Computed values

rupture of the silicon-silicon bond in SiH(OSiH3)2-SiH3 (a molecular model of native oxide on Si) on attack by the HF2⁻ ion in water, 3 additional explicit water molecules, 1 M etchant, associative mechanism; ωB97M-V/C-PCM//B3LYP-D4 (remark: this method missed its lab check; the change with temperature is unreliable; rough, as its top isn't a saddle); log10 of the Eyring rate constant per bond (s⁻¹) at 80 °C and 1 M etchant: 2.0
acidic hydrolysis of SiCl(OH)2-Cl with H3O⁺ in aqueous solution (Si–Cl bond scission), 3 additional explicit water molecules, 1 M etchant, associative mechanism; LC-ωPBE-D3(BJ)/SMD//B3LYP-D4 (remark: this method missed its lab check; the change with temperature is unreliable; probably too high, as the hydronium must stay beside the bond); log10 of the Eyring rate constant per bond (s⁻¹) at 80 °C and 1 M etchant: 0.7; log10 of the Eyring rate constant per bond (s⁻¹) at 160 °C and 1 M etchant: 1.1
Si-H oxidation of Si(OH)3-H by HO2⁻(aq), stepwise oxidation mechanism, 3 additional explicit waters, etchant concentration 1 mol/L; PBE0-D3(BJ)/SMD//B3LYP-D4 (remark: this method missed its lab check; the change with temperature is unreliable); log10 of the Eyring rate constant per bond (s⁻¹) at 80 °C and 1 M etchant: 4.8
the aqueous cleavage of the Ti-N bond of Ti(NH2)3-NHTi(NH2)3 (a cluster model of a nitrogen-rich nitride of Ti) by HF2⁻, 3 further explicit waters, etchant at 1 mol/L, a path on which the metal first binds the new group; PBE0-D3(BJ)/SMD//B3LYP-D4 (remark: this method missed its lab check; the change with temperature is unreliable; the metal has fewer neighbors than in many solids, so may react far more easily than its film; the metal may hold too few waters; ωB97M-V's barriers on metals are below measured ones; forms with a further bridge, which can be much lower, were left out); log10 of the Eyring rate constant per bond (s⁻¹) at 80 °C and 1 M etchant: 6.4
cleavage of the Ga–As bond by aqueous OH⁻ in the Ga(OH)2(H2O)-AsH2 cluster model of GaAs, extra explicit H2O: 2, etchant: 1 mol/L, reaction type: hydrolysis; LC-ωPBE-D3(BJ)/SMD//B3LYP-D4 (remark: this method missed its lab check; the change with temperature is unreliable; the metal has fewer neighbors than in many solids, so may react far more easily than its film; the metal may hold too few waters; ωB97M-V's barriers on metals are below measured ones); log10 of the Eyring rate constant per bond (s⁻¹) at 80 °C and 1 M etchant: -0.9
Ge–O scission in GeH3-OH by HCl(aq), 3 additional explicit water molecules, 1 M preassociated etchant, associative pathway; PBE0-D3(BJ)/SMD//B3LYP-D4 (remark: this method missed its lab check; the change with temperature is unreliable); base-10 logarithm of the per-bond Eyring rate in s⁻¹ at 80 °C and a pre-associated etchant concentration of 1 mol L⁻¹: 7.8
aqueous cleavage of the Ge-Ge bond of Ge(GeH3)(OH)2-GeH3 (a cluster model of germanium) by water (helped by F⁻), 1 M etchant, +3 explicit H2O, direct reaction, no adduct formed; ωB97M-V/C-PCM//B3LYP-D4 (remark: this method missed its lab check; the change with temperature is unreliable; ωB97M-V's barriers for Ge and SiGe are far above those from measured etch rates); log10 of the Eyring rate constant per bond (s⁻¹) at 80 °C and 1 M etchant: -4.7
NH3-induced Ti–N bond rupture in the oxidized titanium nitride surface model Ti(OH)3-NHTi(OH)3 under aqueous conditions, 1 M etchant, 3 more waters treated explicitly, bond from the metal to the incoming group forms first; LC-ωPBE-D3(BJ)/SMD//B3LYP-D4 (remark: this method missed its lab check; the change with temperature is unreliable; the metal has fewer neighbors than in many solids, so may react far more easily than its film; the metal may hold too few waters; ωB97M-V's barriers on metals are below measured ones; forms with a further bridge, which can be much lower, were left out); log10 of the Eyring rate constant per bond (s⁻¹) at 80 °C and 1 M etchant: 5.8
the aqueous cleavage of the Si-N bond of Si(OH)2-NH in the ring Si(OH)2NH(SiH2NH)3 (a cluster model of silicon nitride) by HF, 3 further explicit waters, etchant at 1 mol/L, associative path; r2SCAN-D4/SMD//B3LYP-D4 (remark: this method missed its lab check; the change with temperature is unreliable; ωB97M-V's Si-N barriers are far below those from measured etch rates); log10 of the Eyring rate constant per bond (s⁻¹) at 80 °C and 1 M etchant: 5.2
the aqueous cleavage of the Si-Si bond of SiH2(OH)-SiH2F (a cluster model of silicon) by water, 3 further explicit waters, in pure water, associative path; ωB97M-V/C-PCM//B3LYP-D4 (remark: this method missed its lab check; the change with temperature is unreliable); log10 of the reaction rate per bond in 1/s from the Eyring equation for pure water at 80 °C: -4.6; log10 of the reaction rate per bond in 1/s from the Eyring equation for pure water at 160 °C: -3.0
cleavage of the Si–O bond by aqueous OH⁻ in the Si(OH)3-OSiF3 cluster model of SiO2, 3 additional explicit water molecules, 1 M etchant, associative mechanism; LC-ωPBE-D3(BJ)/SMD//B3LYP-D4 (remark: this method missed its lab check; the change with temperature is unreliable); log10 of the Eyring rate constant per bond (s⁻¹) at 80 °C and 1 M etchant: 4.6
the aqueous cleavage of the Si-Ge bond of SiH(GeH3)(OH)-GeH3 (a cluster model of SiGe) by water, 3 further explicit waters, in pure water, direct path with no adduct; ωB97M-V/C-PCM//B3LYP-D4 (remark: this method missed its lab check; the change with temperature is unreliable; ωB97M-V's barriers for Ge and SiGe are far above those from measured etch rates); log10 of the reaction rate per bond in 1/s from the Eyring equation for pure water at 80 °C: -2.0; log10 of the reaction rate per bond in 1/s from the Eyring equation for pure water at 160 °C: -0.8
H3PO4-aided breaking of the Si-Si bond by H2O under aqueous conditions in silicon modeled as the cluster Si(SiH3)(OH)2-SiH3, 1 M etchant, +3 explicit H2O, direct reaction, no adduct formed; r2SCAN-D4/SMD//B3LYP-D4 (remark: this method missed its lab check; the change with temperature is unreliable); log10 of the Eyring rate constant per bond (s⁻¹) at 80 °C and 1 M etchant: -1.7; log10 of the Eyring rate constant per bond (s⁻¹) at 160 °C and 1 M etchant: -0.9
the aqueous cleavage of the Al-N bond of [Al(OH)3-NH2]⁻ (a cluster model of AlN in an alkali) by OH⁻, 3 further explicit waters, etchant at 1 mol/L, hydrolysis; PBE0-D3(BJ)/SMD//B3LYP-D4 (remark: this method missed its lab check; the change with temperature is unreliable; continuum solvation is poor at so high a charge; the metal has fewer neighbors than in many solids, so may react far more easily than its film; the metal may hold too few waters; ωB97M-V's barriers on metals are below measured ones); log10 of the Eyring rate constant per bond (s⁻¹) at 80 °C and 1 M etchant: 11.0
water attack on the SiN_x model cluster Si(NH2)3-NHSiF3 in the aqueous phase with rupture of the Si–N bond, associative mechanism, in pure water, 3 extra water molecules treated explicitly; LC-ωPBE-D3(BJ)/SMD//B3LYP-D4 (remark: this method missed its lab check; the change with temperature is unreliable; probably overstates the barrier, as another protonated group would leave first; ωB97M-V's Si-N barriers are far below those from measured etch rates); log10 of the reaction rate per bond in 1/s from the Eyring equation for pure water at 80 °C: -2.2; log10 of the reaction rate per bond in 1/s from the Eyring equation for pure water at 160 °C: 0.4
the aqueous cleavage of the Sn-O bond of Sn(CH3)(OH)2-OSn(OH)2CH3 (a cluster model of a tin-oxo resist) by HF, 3 further explicit waters, etchant at 1 mol/L, a path on which the metal first binds the new group; ωB97M-V/C-PCM//B3LYP-D4 (remark: this method missed its lab check; the change with temperature is unreliable; the metal has fewer neighbors than in many solids, so may react far more easily than its film; the metal may hold too few waters; ωB97M-V's barriers on metals are below measured ones; forms with a further bridge, which can be much lower, were left out); log10 of the Eyring rate constant per bond (s⁻¹) at 80 °C and 1 M etchant: 3.5
wet-etch reaction in which aqueous OH⁻ breaks the Si-Si bond of silicon modeled as a SiH(SiH3)F-SiH3 cluster, 3 additional explicit water molecules, 1 M etchant, associative mechanism; ωB97M-V/C-PCM//B3LYP-D4 (remark: this method missed its lab check; the change with temperature is unreliable; rough, as its top isn't a saddle); log10 of the Eyring rate constant per bond (s⁻¹) at 80 °C and 1 M etchant: 6.0
cleavage of the B–N bond by aqueous HF2⁻ in the B(OH)2-NHSiH3 cluster model of SiBN, 3 additional explicit water molecules, 1 M etchant, associative mechanism; r2SCAN-D4/SMD//B3LYP-D4 (remark: this method missed its lab check; the change with temperature is unreliable); log10 of the Eyring rate constant per bond (s⁻¹) at 80 °C and 1 M etchant: 2.3
HF-induced Zr–N bond rupture in the oxidized zirconium nitride surface model Zr(OH)3-NHZr(OH)3 under aqueous conditions, 1 M etchant, 3 more waters treated explicitly, bond from the metal to the incoming group forms first; LC-ωPBE-D3(BJ)/SMD//B3LYP-D4 (remark: this method missed its lab check; the change with temperature is unreliable; rough, as its top isn't a saddle; the metal has fewer neighbors than in many solids, so may react far more easily than its film; the metal may hold too few waters; ωB97M-V's barriers on metals are below measured ones; forms with a further bridge, which can be much lower, were left out); log10 of the Eyring rate constant per bond (s⁻¹) at 80 °C and 1 M etchant: 5.3
the aqueous cleavage of the Si-Si bond of Si(SiH3)2(OH)-SiH3 (a cluster model of silicon) by HF, 3 further explicit waters, etchant at 1 mol/L, associative path; r2SCAN-D4/SMD//B3LYP-D4 (remark: this method missed its lab check; the change with temperature is unreliable); log10 of the Eyring rate constant per bond (s⁻¹) at 80 °C and 1 M etchant: -2.3
the aqueous cleavage of the Si-O bond of Si(OSiH3)(CH3)2-OSiH3 (a cluster model of a low-k organosilicate) by HF2⁻, 3 further explicit waters, etchant at 1 mol/L, associative path; LC-ωPBE-D3(BJ)/SMD//B3LYP-D4 (remark: this method missed its lab check; the change with temperature is unreliable); log10 of the Eyring rate constant per bond (s⁻¹) at 80 °C and 1 M etchant: -1.8
cleavage of the Ga–O bond by aqueous HF2⁻ in the Ga(OH)F(H2O)-OGa(OH)2(H2O) cluster model of Ga2O3, 1 M etchant, 3 more waters treated explicitly, bond from the metal to the incoming group forms first; LC-ωPBE-D3(BJ)/SMD//B3LYP-D4 (remark: this method missed its lab check; the change with temperature is unreliable; the metal has fewer neighbors than in many solids, so may react far more easily than its film; the metal may hold too few waters; ωB97M-V's barriers on metals are below measured ones; forms with a further bridge, which can be much lower, were left out); log10 of the Eyring rate constant per bond (s⁻¹) at 80 °C and 1 M etchant: 7.4
H3PO4-assisted hydrolysis of the Si–N bond in the silicon nitride cluster model Si(NH2)2(OH)-N(SiH3)2 in aqueous solution, 3 additional explicit water molecules, 1 M etchant, associative mechanism; PBE0-D3(BJ)/SMD//B3LYP-D4 (remark: this method missed its lab check; the change with temperature is unreliable; probably overstates the barrier, as another protonated group would leave first; ωB97M-V's Si-N barriers are far below those from measured etch rates); log10 of the Eyring rate constant per bond (s⁻¹) at 80 °C and 1 M etchant: 3.2; log10 of the Eyring rate constant per bond (s⁻¹) at 160 °C and 1 M etchant: 4.8
Ga(OH)2(H2O)–AsH2 + H2O (aqueous Ga–As cleavage, GaAs cluster model), hydrolyzed in pure water, 2 more waters included explicitly; r2SCAN-D4/SMD//B3LYP-D4 (remark: this method missed its lab check; the change with temperature is unreliable; the metal has fewer neighbors than in many solids, so may react far more easily than its film; the metal may hold too few waters; ωB97M-V's barriers on metals are below measured ones); log10 of the reaction rate per bond in 1/s from the Eyring equation for pure water at 80 °C: 3.0; log10 of the reaction rate per bond in 1/s from the Eyring equation for pure water at 160 °C: 3.2
H3O⁺-assisted hydrolysis of Si(OH)3–OSi(OH)3 (a cluster mimicking SiO2) at the Si–O bond in water, 3 additional explicit water molecules, 1 M etchant, associative mechanism; r2SCAN-D4/SMD//B3LYP-D4 (remark: this method missed its lab check; the change with temperature is unreliable; probably too high, as the hydronium must stay beside the bond); log10 of the Eyring rate constant per bond (s⁻¹) at 80 °C and 1 M etchant: -1.2; log10 of the Eyring rate constant per bond (s⁻¹) at 160 °C and 1 M etchant: -0.5
scission by aqueous OH⁻ of the Ta–N bond in a TaO(OH)2-NHTaO(OH)2 cluster modeling the oxidized surface of tantalum nitride, extra explicit H2O: 3, etchant: 1 mol/L, reaction type: hydrolysis; r2SCAN-D4/SMD//B3LYP-D4 (remark: this method missed its lab check; the change with temperature is unreliable; the metal has fewer neighbors than in many solids, so may react far more easily than its film; the metal may hold too few waters; ωB97M-V's barriers on metals are below measured ones; forms with a further bridge, which can be much lower, were left out); log10 of the Eyring rate constant per bond (s⁻¹) at 80 °C and 1 M etchant: 8.7
aqueous cleavage of the Si-O bond of Si(OH)2F-OSiH3 (a cluster model of SiO2) by water (helped by acetic acid), 3 additional explicit water molecules, 1 M etchant, associative mechanism; r2SCAN-D4/SMD//B3LYP-D4 (remark: this method missed its lab check; the change with temperature is unreliable); log10 of the Eyring rate constant per bond (s⁻¹) at 80 °C and 1 M etchant: 3.7
the aqueous cleavage of the Si-N bond of SiH-NH at a corner of the cage Si4(NH)6, whose other corners bear H (a cluster model of silicon nitride) by water, 3 further explicit waters, in pure water, associative path; ωB97M-V/C-PCM//B3LYP-D4 (remark: this method missed its lab check; the change with temperature is unreliable; ωB97M-V's Si-N barriers are far below those from measured etch rates); log10 of the reaction rate per bond in 1/s from the Eyring equation for pure water at 80 °C: -1.0; log10 of the reaction rate per bond in 1/s from the Eyring equation for pure water at 160 °C: 0.0
the aqueous cleavage of the Si-N bond of Si(NHSiH3)2F-NHSiH3 (a cluster model of silicon nitride) by H2F3⁻, 3 further explicit waters, etchant at 1 mol/L, associative path; PBE0-D3(BJ)/SMD//B3LYP-D4 (remark: this method missed its lab check; the change with temperature is unreliable; ωB97M-V's Si-N barriers are far below those from measured etch rates); log10 of the Eyring rate constant per bond (s⁻¹) at 80 °C and 1 M etchant: 3.9
aqueous reaction of HF with SiF3–NH2 (a molecular model of silicon nitride) to cleave the Si–N linkage, 3 additional explicit water molecules, 1 M etchant, associative mechanism; DLPNO-CCSD(T)/CBS//B3LYP-D4 plus ωB97M-V/SMD solvation (remark: this method missed its lab check; the change with temperature is unreliable; ωB97M-V's Si-N barriers are far below those from measured etch rates); log10 of the Eyring rate constant per bond (s⁻¹) at 80 °C and 1 M etchant: 1.3